polar orthorhombic (Pca21) HfO2 with Tb on 6.25% of the cation sites and compensating vacancies on 1.56% of the O sites (stress-free, one quasi-random Hf30Tb2O63 cell, uniform polarization reversal through the tetragonal structure) was studied in r2SCAN+rVV10 (remark: this method missed its lab check; the tetragonal structure is distorted; real films switch at far lower fields), where its intrinsic E$_{c}$ from the steepest slope of the path (forward) equals 16.5 MV/cm and its intrinsic E$_{c}$ from the steepest slope of the path (backward) equals 12.2 MV/cm.
Within TASK, an O vacancy with Mg in place of Hf beside it near the interface of amorphous HfO2 on amorphous SiO2 (depth in a-HfO$_{2}$ = 0.3 Å, relative to interface 1) (remark: one site in one model; shallow levels aren't counted) is found to have an equilibrium charge state for E$_{F}$ = E$_{VBM}$ of a-HfO$_{2}$ of 0.00 e and a q(E$_{F}$ = E$_{CBM}$), a-HfO$_{2}$ of -2 e.
An O atom (bonded to 2 In and 2 Zn; 3.10 Å from the defect) at interstitial H (charge -1; as H on metal; nearest metals Zn at 1.6 Å, In at 2.0 Å, Zn at 2.4 Å, Zn at 2.6 Å and Zn at 3.2 Å) in amorphous In-Ga-Zn oxide (In:Ga:Zn = 5:1:6) was studied in r²SCAN (remark: not checked against measurements; a learned potential made the glass; usually not the lowest form at this charge; includes a lasting rearrangement of the glass; without the cell's charged background, about 0.2 eV higher per unit of positive charge; with the core hole its sign may differ), where its initial-state ΔBE(O 1s) vs. the O mean in the defect-free film equals 0.03 eV and its initial-state O 1s core-level shift (CLS) from the same atom's binding energy in the pristine structure equals 0.07 eV.
oxygen interstitial close to the amorphous Al$_{2}$O$_{3}$/amorphous In$_{3}$GaZn$_{2}$O$_{8}$ interface (6.2 Å into the amorphous In3GaZn2O8 from interface 2, bonded to 1 In + 2 O at charge +2, bonded to 2 In + 1 Zn at charge -2, Fermi level at the VBM of amorphous In3GaZn2O8, against O2 molecules) was studied in HISS (remark: one site in one model; the defect moves or rebonds away from this site; not converged with the cell's size; its depth differs with its charge; not checked against measurements), where its E$_{form}$(q = -2) equals 4.94 eV.
The reaction O-NbF4* + H2O → O-NbF3(OH)* + HF (co-reactant's ligand exchange; following O-H* + NbF5 → O-NbF4* + HF; the grafted Nb is bonded to one O and one OH of the surface) on α-cristobalite SiO$_{2}$(101) with a single-silanol density of 4.9 nm⁻² (computational cell spanning 1.63 nm^2) was studied in transition-state theory on r2SCAN+rVV10 (remark: this method missed its lab check on barriers; the products lie above the transition state), where its log10 reaction rate (s⁻¹ per free site, from the gas, 1 Torr, 200 °C) equals 2.4, its log10 reaction rate (s⁻¹ per free site, from the gas, 1 Torr, 300 °C) equals 2.3, its log10 reaction rate (s⁻¹ per free site, from the gas, 1 Torr, 400 °C) equals 2.2, its base-10 logarithm of the forward reaction rate constant (s⁻¹) from the adsorbed complex at 100 °C equals 0.9, its base-10 logarithm of the forward reaction rate constant (s⁻¹) from the adsorbed complex at 200 °C equals 3.2 and its base-10 logarithm of the forward reaction rate constant (s⁻¹) from the adsorbed complex at 300 °C equals 4.8.
Within HSE, an adatom of Cl on the Se face on free-standing monolayer MoSSe (Janus 2H) (remark: such sites, shapes and spins missed their lab check) is found to have a total magnetic moment (spin only) in charge state +1 of 0.0 μB, a d$_{min}$(Cl–Se) in charge state +1 of 2.16 Å, a vertical height of Cl above the outermost atomic layer of the monolayer, charge state +1 of 1.97 Å, a Bader charge of the Cl atom in charge state +1 of -0.27 e, a total magnetic moment (spin only) in charge state 0 of 1 μB and a d$_{min}$(Cl–Se) in charge state 0 of 2.55 Å.
One Xe atom in a-SiBCN (8 at.% H, Si$_{28}$B$_{24}$N$_{54}$C$_{8}$H$_{10}$ supercell) (most stable location in one simulation box, center-to-nearest-atom distance in undisturbed glass: 2.68 Å, shortest contact: Xe···H 2.74 Å) was studied in rev-vdW-DF2 on r2SCAN+rVV10 geometries (remark: not checked against measurements; the glass is a bond-switching model; bonds of the glass change; counted from a lower form of the glass), where its binding energy of the dissolved species in the host (free gas as zero, negative if bound) equals 0.38 eV.
a polar Pca2_1 Hf$_{0.5}$Zr$_{0.5}$O$_{2}$(001) slab between the (110) faces of two molybdenum electrodes shorted together (8 cation planes thick, ordered alloy, bcc Mo strained to fit the film, abrupt single-domain model, polarization counted from cubic fluorite, with W in place of the metal of the electrode's first plane at its top interface, polarized away from the top interface, at the interface that the polarization points toward) was studied in r2SCAN+rVV10 (remark: not checked against measurements), where its d(outermost film cations–first electrode plane) equals 2.57 Å, its interface-plane rumpling on the electrode side equals 0.35 Å, its Bader charge per unit area of the electrode half nearer the interface equals 0.24 e/nm², its average atoms-in-molecules (AIM) charge q(O) of the film's outermost oxygen equals -1.26 e and its Δz$_{max}$ of the film's O beyond its outermost cations equals 1.11 Å.
Within r2SCAN+rVV10, a single Zr adatom on the Pt(100) surface (remark: this method missed its lab check on barriers) is found to have an adatom migration barrier for hopping in the most favourable direction of 1.453 eV and an E$_{a}$ (exchange mechanism, adatom with surface atom) of 0.609 eV.
the gas-phase protolysis WH2Cp2 + PH3 → WH2(PH2)Cp + CpH was studied in ωB97X-D3(BJ), where its r(W–C) of the reacting bond in the first reactant equals 2.22 Å, its Mayer bond order of the reacting W-C bond in the first reactant equals 2.46, its Hirshfeld charge of W in the first reactant equals 0.17 e, its bond distance d(H–P) (reactant 2, reacting bond) equals 1.42 Å and its Mayer bond order of the second reactant's reacting hydrogen–phosphorus bond equals 0.98.
Within harmonic transition-state theory on RPBE//rev-vdW-DF2, the reaction cyclo[C(CH2CO)CHCHCHCH]* → cyclo[C(CH2C)CHCHCHCH]* + O* on Ir(100) is found to have a log10(k$_{1}$/s⁻¹), forward step, T = 200 °C of 2.9, a log10(k$_{1}$/s⁻¹), forward step, T = 300 °C of 4.7, a log10(k$_{1}$/s⁻¹), forward step, T = 400 °C of 5.9 and a log₁₀(k_−1/s⁻¹), reverse step, per site with θ = 1 for each reacting adsorbate, T = 300 °C of 5.1.
Within HSE06-D3(BJ)//r2SCAN+rVV10, the reaction Cd* + F* + SiBr4(g) → CdBr* + SiFBr3(g) at a top Cd atom (originally bonded to 7 F) on (111)-oriented CdF$_{2}$ surface (in-plane supercell area: 1.50 nm2) (remark: not checked against measurements) is found to have a ΔE$_{uptake}$ of the ligand of -1.62 eV.
Sb on Si's site in Si2N2O in Cmc21 (net spin 0 μB at charge +1 and 1 μB at charge 0) was studied in HSE (remark: other motions may carry the capture; such barriers missed their lab check, and real ones can be far lower), where its Marcus barrier height for electron trapping at the defect with charge +1 equals 0.42 eV.
Within r2SCAN+rVV10, H-terminated Ge(111) (one H per top Ge atom) with 9.6 H per nm² additionally adsorbed (in-plane supercell area: 1.25 nm2) (remark: a rebuilt layer, which a real surface needn't reach) is found to have an average Bader charge before modification on lifted surface Ge bonded to 2 added H of 0.16 e, a final mean Bader charge on lifted surface Ge with 2 bonds to added H of 0.80 e, a ⟨d_Ge–Ge⟩ of intact back bonds prior to surface modification (lifted surface Ge bearing 2 added H) of 2.438 Å and an avg. d(Ge–Ge) of intact backbonds after modification (lifted surface Ge bound to 2 added H) of 2.410 Å.
A vacancy of P next to interstitial H in zinc-blende GaP in F-43m (charge -1, Cs symmetry, local vibrational mode: the highest of 3, mainly a stretch of Ga-H) was studied in HSE06 at r2SCAN's lattice (remark: rough, as the stretch pulls hard on its neighbours), where its harmonic mode frequency ω (64-site supercell, Brillouin zone sampled at one point) equals 1713 1/cm.
a substitutional fluorine impurity (F_O) in low-density (4.75 g cm⁻³) amorphous InGaZnO$_{4}$ (oxygen site, original nearest neighbors: Ga 1.82 Å, In 2.07 Å, In 2.17 Å) was studied in HSE06 (relaxed in HSE06) (remark: a learned potential made the glass; not checked against measurements; one site in one model), where its Fermi level, counted upwards from the conduction band minimum, at which the ion takes two electrons and parts into a neutral O vacancy and a distant ion (charge +1) equals 0.14 eV.
the Mo monomer on Al(111) with a quarter of the first-layer atoms replaced by Zn was studied in GGA-PBEsol (remark: not checked against measurements; the adatom is metastable, as it's lower once it enters or rearranges the surface; it may sink or react before it hops; the adatom is partly embedded, or the surface buckles under it; functionals disagree on its spin; the added element's arrangement is assumed), where its adatom migration barrier for hopping in the most favourable direction equals 0.819 eV and its E$_{a}$ (exchange mechanism, adatom with surface atom) equals 0.032 eV.
A Si atom (bonded to 4 C at 1.87 to 1.96 Å; 2.5 Å from the defect's centre; 0.7 Å into the 4H-SiC from the interface at the Si face (0001) of 4H-SiC) at interstitial H (charge +1; 1.1 Å into the amorphous SiO2 from the interface at the Si face (0001) of 4H-SiC) in a stack of nitrided SiO$_{2}$ on the (0001) and (000-1) faces of 4H-SiC was studied in r2SCAN ΔSCF on HSE06 geometries (remark: atoms' shifts narrowly missed their lab check; one small model of the interface; the frozen core made Si's shifts 12% too large in test molecules), where its Si 2p core-level shift relative to the mean binding energy inside defect-free 4H-SiC equals 0.67 eV.
interstitial H in amorphous In2O3 (in cells of 150 atoms) (mean of the values at the individual sites) was studied in HSE06 (relaxed in HSE06) (remark: a learned potential made the glass; not checked against measurements; the RPA puts such levels lower in energy; some of its traps are shallow in r2SCAN, and may ionise in a larger cell), where its transition level ε(−/+) measured down from the CBM equals -1.29 eV and its energy of the conduction band minimum relative to the (+1/-1) transition level, after any downhill hop at each charge equals -1.32 eV.
H in place of one Si atom 1.4 Å below the Si-terminated MnP-type RhSi(011) surface (axes b < a < c, H sits at the side of the vacancy, whose formation is included) was studied in BEEF-vdW on rescaled rev-vdW-DF2 geometries (remark: the same calculation in rev-vdW-DF2 missed its lab check on pure metals), where its substitutional formation energy of H on the Si site relative to ½ H$_{2}$(g) and bulk Si equals 2.33 eV and its segregation energy ΔE$_{seg}$ referenced to a like site 4.2 Å beneath the surface (negative values favour this site) equals -0.23 eV.
Within GGA-PBEsol, the band of the C-H stretch of CH3 bonded to N (the 3rd highest in wavenumber of 4 such; 3 modes per cell) at the reacting site after the step Ti(NMe2)4 → Ti(NMe2)3* + NMe2* on bare Ru(0001) (1.0 nm² cell) (remark: not checked against measurements; the product may have lower forms) is found to have an IR intensity per cell from the dynamic dipole normal to the surface of 0.3 km/mol.
Within DD-r2SCAN, Pd substituting for Ga in CuAu-I ordered In$_{0.5}$Ga$_{0.5}$As in P$\bar{4}$m2 (ordered alloy, ground-state structure in each charge state) (remark: the spin is unsure; not checked against measurements) is found to have a relaxation volume in charge state 0 of -2.4 Å³, a slope of the defect formation energy versus biaxial strain in the (001) plane (tensile positive) for charge state 0 of -83 meV/%, a formation energy change per unit tensile strain under uniaxial stress along [100] (tetragonal axes), lowest value over orientations, q = 0 of -77 meV/% and a formation energy change per unit tensile strain under uniaxial stress along [100] (tetragonal axes), highest value over orientations, q = 0 of -5 meV/%.
Within rev-vdW-DF2, BH$_{2}$ adsorbed on the Mo(321) surface precovered with 6.3 × 10^14 Br atoms/cm² (periodic surface cell of 1.11 square nanometres) is found to have a q$_{Bader}$(ads) of -0.72 e, a change in work function due to adsorption of 0.14 eV and a wavenumber of the stiffest harmonic adsorbate mode of 1993 1/cm.
Within HSE, La on Zr's site in monoclinic ZrO2 in P21/c (net spin 3 μB at charge +2 and 2 μB at charge +1) (remark: the same atoms are lower as another defect; such energies were too low in their lab check) is found to have a vertical transition energy for radiative electron capture, initial charge state +2 of 3.70 eV.